We ran r²SCAN on interstitial B at the Σ3 (111)[1-10] symmetric tilt grain boundary in CsCl-type NiAl (1.76 solute atoms per nm²) (remark: not checked against measurements) and found that its segregation energy from the same sort of site in bulk NiAl (negative if bound) at the most stable site is -1.51 eV.